We ran HSE06 hybrid DFT on a (10-11) slab of yttrium(III) selenide (space group R-3c) (t_film = 5.9 Å) and found that its theoretical band gap is 2.34 eV.

We ran r2SCAN meta-GGA on a neutral hafnium-on-titanium antisite in ordered Hf₀.₅Ti₀.₅Cr₂ (space group F-43m) (24 atoms per supercell) and found that its density of states within about 0.4 eV of the Fermi level is 0.623 states/eV per atom.

We ran r2SCAN meta-GGA on a (010) slab of Y₃Sc₇ (space group C2/m) (t_film = 4.7 Å) and found that its mean distance to the nearest neighbour is 3.058 Å, its distance between the film's outermost nuclei is 2.850 Å and its shortest distance between two atoms is 2.959 Å.

When L12 Pt₃Ag (space group Pm-3m) is calculated with HSEsol, the density of states within about 0.4 eV of the Fermi level is 0.653 states/eV per atom.

We ran PET-OMat-S (machine-learned potential) on lead on the tin site in stannite Cu₂HgSnSe₄ (space group I-42m) (1-in-5 replacement) and found that its substitution energy is 0.53 eV.

When a (010) slab of ZrTi₂Nb₆ (space group C2/m) (t_film = 4.6 Å) is calculated with DFT (PBEsol), the surface energy is 2.05 J/m².

When a (110) slab of Ta₂Nb₂Ru (space group I4/mmm) (t_film = 4.5 Å) is calculated with vdW-DF3-opt1, the density of states within about 0.2 eV of the Fermi level is 1.292 states/eV per atom.

We ran r²SCAN+SOC on In substituting for Ir in RuIrNi2Al4 (space group R-3m) (1 in 4) and found that its substitution energy is 3.64 eV.

When a neutral O interstitial in Ta4NbMo3 (space group Pmmm) (32-atom cell) is calculated with r2SCAN meta-GGA, the largest shift of a host atom is 0.344 Å.

We ran PBEsol+D3(BJ) on Sn substituting for Ga (site 3 of 6) in Ga6AlN2P5 (space group Cm) (1 in 12) and found that its theoretical widest gap near the Fermi level is 0.849 eV and its theoretical gap between filled and empty levels is 0.000 eV.

We ran HSEsol on the (010) surface of ScPd (space group Cmcm) (9.8 Å film) and found that its theoretical band gap is 0.00 eV. Experimentally, bulk ScPd (CsCl type, Pm-3m) has a band gap of 0 eV (a metal, no gap).

When Sr3Pd (space group Cmcm) is calculated with optB88-vdW, the density of states within about 0.4 eV of the Fermi level is 0.664 states/eV per atom.

When the neutral zinc vacancy in IrZnGa (space group P-62m) (27-atom host supercell, chemical potentials taken from the elemental phases) is calculated with r²SCAN+SOC (remark: doubtful: it includes the strain energy of another functional's geometry), the defect formation energy is 1.43 eV.

When a neutral Ni vacancy in LiNiH3 (space group Pm-3m) (40-atom cell, from the pure elements) is calculated with DFT-LDA (remark: doubtful: it includes the strain energy of another functional's geometry), the defect formation energy is 1.12 eV.

We ran HSEsol on a (110) slab of MgPtCuIn (space group F-43m) (t_film = 6.7 Å) (remark: doubtful: it includes the strain energy of another functional's geometry) and found that its surface energy is 1.21 J/m².

We ran r2SCAN meta-GGA on the (010) surface of Pb2SeTe (space group C2/m) (4.4 Å film) and found that its electron affinity is 3.30 eV.